DFT results

Task: estimate the DFT-r2SCAN result for bcc Au(110) surface (terminated by Au over Au).
Answer: surface energy 0.94 J/m2
Experiment gives Au (Fm-3m) a mean surface energy of 1.35 J/m² (solid-vapor interface).